sphalerite zinc monoselenide; r2SCAN; formation energy -0.85 eV per atom; vs expt.: formation enthalpy = -163 kJ/mol (298 K)
HgAs₂O₆ (P-31m, #162); r²SCANh; formation energy -1.14 eV per atom
BaHfN₂ (P4/nmm, #129); r2SCAN; formation energy -1.57 eV per atom
FeGeO₃F (Amm2, #38); r²SCAN+U; formation energy -1.97 eV per atom